## F$_{3}$HLu$_{4}$O$_{4}$ [Pm, no. 6]
HSE06 results
mean interatomic distance between hydrogen and its 10 nearest neighbouring atoms: 2.497 Å
mean interatomic distance between fluorine and its 10 nearest neighbouring atoms: 2.523 Å